hexagonal La2O3 (space group P-3m1), C on O's site, net spin 1 μB at charge +5 and 0 μB at charge +4, in a metastable form at charge +4 by DD-r2SCAN (remark: one charge is never the lowest (negative U); an unsure charge correction) => (5+/4+) thermodynamic transition level above the valence band edge 3.01 eV, (5+/4+) thermodynamic transition level below the conduction band edge 3.02 eV
amorphous Ga-Zn oxide (Ga:Zn = 1:5), O atom (bonded to 4 Zn; 3.68 Å from the defect) at interstitial H (charge -1; as a hydroxyl; nearest metals Zn at 2.3 Å, Zn at 2.3 Å, Zn at 2.4 Å, Zn at 2.4 Å and Zn at 2.5 Å) by HSE06 on r2SCAN geometries (remark: such values missed their lab check; a learned potential made the glass; it may ionize in a larger cell; metals trap two of the electrons, and in HSE06 such forms are almost never as stable as charge +1; includes a lasting rearrangement of the glass; the sign means little, as η is near 1) => ¹⁷O QCC (C_Q) 1.86 MHz
amorphous 1:3:6 indium-gallium-zinc oxide, O atom (neighbours Ga at 1.84 Å (which has 4 O), Zn at 1.94 Å (4 O), Zn at 1.98 Å (3 O), Zn at 2.30 Å (4 O); 2.55 Å from the defect) at interstitial H (charge -1; as H on metal; nearest metals Zn at 1.7 Å, Zn at 1.7 Å, Ga at 2.9 Å, Zn at 3.1 Å and Ga at 3.4 Å) by HSE06 on r2SCAN geometries (remark: such values missed their lab check; a learned potential made the glass; usually not the lowest form at this charge) => ¹⁷O QCC (C_Q) -3.26 MHz, EFG asymmetry parameter η 0.89
baddeleyite-type hafnium oxide, C-Sn pair (C_O–Sn_Hf), lowest-energy structure taken separately for each charge by HSE (remark: not checked against measurements) => charge-state +4 relaxation volume, Fermi level pinned to the valence band edge 13.4 Å^3, relaxation volume in charge state +4 with the Fermi level at the conduction band minimum 13.7 Å^3, strain derivative of the defect formation energy, dE_f/dε, for biaxial tension in the (001) plane, q = +4, E_F at the VBM -87 meV/%, strain derivative of the defect formation energy under uniaxial tension along [100], charge state +4, Fermi level at the VBM 77 meV/%
gaseous NHCl, name: chlorohydridonitrogen by binary-encounter-Bethe (BEB) theory on G0W0 levels//ωB97X-D3(BJ) (remark: not checked against measurements) => total ionization cross section at an incident electron energy of 12 eV 0.107 Å², total ionization cross section at an incident electron energy of 15 eV 0.617 Å², total ionization cross section at an incident electron energy of 20 eV 1.84 Å², total ionization cross section at an incident electron energy of 30 eV 3.61 Å², total ionization cross section at an incident electron energy of 50 eV 5.17 Å², total ionization cross section at an incident electron energy of 70 eV 5.53 Å²
dissociation of adsorbed H2 into 2 H adatoms on Ir(111) with CO preadsorbed at 7.8 nm⁻², slab area 1.03 × 10⁻¹⁴ cm² per cell by optB88-vdW//rev-vdW-DF2 (remark: not checked against measurements) => reaction energy with each species adsorbed separately -0.62 eV
Si(111), with one OH on each top Si atom, band of the O-H stretch of OH bonded to Hf and Si (2 modes per cell) at the reacting site after the step O-H* + HfCl4 → O-HfCl3* + HCl, 1.2 nm² cell by GGA-PBEsol (remark: not checked against measurements; an idealized termination; the product may have lower forms) => integrated IR absorption intensity per cell, polarised along the surface normal 42 km/mol
•In≡P2O dangling bond with an added Cl, near the Al2O3/InP(001) interface with In termination, 0.4 Å into InP from interface 1 (cation-terminated top (001) face of InP, in contact with Al2O3) by r²SCAN (remark: one site in one model; the site was built around H, so may be tight; a lower structure may be missing; the passivant also bonds to other atoms; not checked against measurements) => binding energy E_b referenced to an isolated Cl atom, positive for a bound state, with the defect charge unchanged at 0 4.12 eV, Cl binding energy E_b (free-atom reference, positive if bound, E_F at the InP CBM) 4.12 eV
aqueous-phase oxidation of GeH2(OH)-SiH3 (a cluster representing SiGe) at the Ge-Si bond by the ClO⁻ ion, 3 extra explicit H2O, [etchant] = 1 M, multistep oxidation pathway by ωB97M-V/SMD//B3LYP-D4 (remark: this method missed its lab check; no saddle was found, so a constrained structure stands in for it) => ΔE‡_el (separated reactants → TS1, Ge-O bond formation) -21.9 kJ/mol
gas-phase protonolysis TS for Hf(CH3O)4 + N2H4 → Hf(NH2NH)(CH3O)3 + CH3OH, along the singlet reaction coordinate by ωB97X-D3(BJ) => magnitude of the imaginary wavenumber 960 cm⁻¹, net Hirshfeld charge on the first reactant moiety -0.15 e
gaseous Si(NHMe), name: (methylamido)silicon by binary-encounter-Bethe (BEB) theory on G0W0 levels//ωB97X-D3(BJ) (remark: not checked against measurements) => electron-impact ionization rate constant (Maxwellian EEDF, T_e = 2 eV) 1e-15 m³/s, electron-impact ionization rate constant (Maxwellian EEDF, T_e = 3 eV) 5e-15 m³/s, electron-impact ionization rate constant (Maxwellian EEDF, T_e = 5 eV) 2.2e-14 m³/s, electron-impact ionization rate constant (Maxwellian EEDF, T_e = 10 eV) 8.6e-14 m³/s
rutile tin dioxide (space group P42/mnm), In-In pair (In_Sn–In_Sn), charge +1, spin 3/2, about C1 symmetry, nucleus: In with 6 O at 2.07 to 2.30 Å, part of the defect, 2.29 Å from the atom with the most spin by HSE (remark: a lower, rearranged state exists; a state with opposed spins is lower; the ground state is unsure; the isotropic part lacks core polarization) => A(¹¹⁵In) principal value (smallest in magnitude) -32.9 MHz, ¹¹⁵In A-tensor principal component (middle in magnitude) -33.1 MHz, ¹¹⁵In HFC tensor principal value of greatest magnitude -35.2 MHz
beta-gallium oxide, Be-In pair (Be_Ga–In_Ga), charge 0, spin 1/2, on the Ga site with 4 O at a mean 1.84 Å and the Ga site with 6 O at a mean 2.00 Å, about C1 symmetry, nucleus: In with 6 O at 2.06 to 2.22 Å, part of the defect, 2.22 Å from the atom with the most spin by PBEsol on HSE06 geometries (remark: the isotropic part lacks core polarization) => isotropic part of the ¹¹⁵In hyperfine interaction -85.3 MHz, axial hyperfine parameter b for indium-115 (with A∥ = a + 2b) -2.23 MHz
porous organosilicate glass (SiCOH) with two methyl groups to three Si (modelled as Si27C18O45H54), reaction Si-O + CH3OH → Si-OCH3 + H-O of one molecule with one Si-O bond, at one 1.63 Å bond picked for a low product, with the attacked Si bonded to 3 O and 1 C, and the leaving O to 2 Si at an angle of 138° to the bond by r2SCAN+rVV10 (remark: this method missed its lab check on reaction energies; the glass is a bond-switching model) => overall reaction energy from the free gas molecule and guest-free glass to the product (negative if downhill) -0.44 eV
amorphous InGaO_x (In/Ga = 1/5), O atom (bonded to 1 In and 2 Ga; 2.86 Å from the defect) at an O vacancy holding two H (charge 0; as two H on metals; the missing O was bonded to 1 In and 2 Ga; nearest metals Ga at 1.6 Å, Ga at 2.1 Å, In at 2.4 Å, Ga at 3.2 Å and Ga at 3.6 Å) by HSE06 on r2SCAN geometries (remark: such values missed their lab check; a learned potential made the glass) => ¹⁷O QCC (C_Q) 5.46 MHz
HfSiO4 in non-crystalline form, reaction Hf-O + H2S → Hf-SH + H-O of one molecule with one Hf-O bond, reaction product at a typical 2.07 Å bond, attacked Hf 6-fold coordinated by O, leaving O bound to 1 Si and 2 Hf at 100° and 141° to the bond by r2SCAN+rVV10 (remark: a learned potential made the glass; other bonds change too; the attacked bond doesn't fully break) => net atomic charge on the attacked Hf (Bader) 2.61 e, QTAIM charge of the leaving O atom -1.39 e, partial charge (Bader) on the molecule's S -0.54 e, Bader charge of the transferred hydrogen 0.65 e
uncoated TiC(100) substrate, ordered monolayer of the amine C12H27N (R-NH2 → RNH2*, R = dodecyl), 3.57 × 10¹⁴ molecules/cm², 1 per cell by BEEF-vdW on rev-vdW-DF2 geometries (remark: this kind of calculation missed its lab check; such changes were mostly too negative) => change in work function after coating (Δφ) -1.96 eV
HF-induced splitting of the Si–N bond in a water-solvated silicon nitride cluster (SiF3-N(SiH3)2), no added explicit water, 1 mol L⁻¹ etchant, associative reaction path by r2SCAN-D4/SMD//B3LYP-D4 (remark: this method missed its lab check; the change with temperature is unreliable; ωB97M-V's Si-N barriers are far below those from measured etch rates) => log10(k_Eyring/s⁻¹) per bond at 80 °C with 1 mol/L etchant -0.7
rhenium (space group P63/mmc), Rh solute by r²SCAN (remark: this method missed its lab check on differences between solutes) => equilibrium activation energy for diffusion by the vacancy mechanism, relative to its most stable site 5.30 eV
uncoated TiN(100) substrate, ordered monolayer of the carboxylic acid C19H38O2 (R-COOH → RCOO* + ½ H2, R = octadecyl) by rev-vdW-DF2 (remark: not checked against measurements; a small difference, which magnifies errors) => differential reaction energy per molecule from 3.20 to 3.74 molecules/nm² (negative = favorable) -4.5 eV, differential reaction energy per molecule from 3.74 to 4.48 molecules/nm² (negative = favorable) -4.0 eV
(001)-(2×1) surface of Si0.25Ge0.75 strained to silicon (−3.0%), hydrogen-terminated away from the reaction site, reaction B2H6(g) → BH3* + BH3(g) (dissociative adsorption) at the two atoms of one dimer (bare Si and bare Si), slab model with a 2.36 nm² lateral cell by HSE06-D3(BJ)//r2SCAN+rVV10 (remark: not checked against measurements; one random arrangement of the alloy) => precursor-state adsorption energy before reaction (negative = bound) -0.39 eV, E(separated products) − E(separated reactants) -0.01 eV
bare GaN (10-10) substrate, surface N atom (bonded to 3 Ga, and to Si of the adsorbate; 0.1 Å above the adsorbate-free surface's top heavy atom) beside reacted SiHMe3 (split into C2H7Si (on N) and CH3 (on Ga)), adsorbed at an areal density of 1.01/nm² by PBEsol ΔSCF on r2SCAN+rVV10 geometries (remark: its lab check passed, but had no case like this; other products may be lower) => N 1s binding energy (referenced to the vacuum level of the adsorbate-free surface, calibrated to one measured line) 402.58 eV, N 1s binding energy shift relative to the substrate peak 0.50 eV
p(2×2)-reconstructed Ge(100) slab (initially adsorbate-free, tilted dimers) with HCl added at an areal density of 4.7 nm⁻², recoil ejection of Cl from the surface, single trajectory, topmost Cl bonded to 1 surface Ge atom and given 4.224 eV of kinetic energy along the outward normal, 1.28 nm² supercell, T = 0 K by r2SCAN molecular dynamics => force pulling the Cl atom back toward the surface at 12.9 fs 2.32 eV/Å, force pulling the Cl atom back toward the surface at 23.84 fs 2.02 eV/Å, force pulling the Cl atom back toward the surface at 41.44 fs 1.43 eV/Å, force pulling the Cl atom back toward the surface at 61.24 fs 0.76 eV/Å, force pulling the Cl atom back toward the surface at 85.44 fs 0.37 eV/Å
antiparallel bilayer of MoGe2N4 in AbBcBbA CbBaBbC stacking, anion positions in capital letters, lowest atomic plane first by optB86b-vdW (remark: not checked against measurements) => valence-band maximum (VBM) vs. vacuum above the slab -5.640 eV, E_CBM w.r.t. the vacuum above the top surface -4.697 eV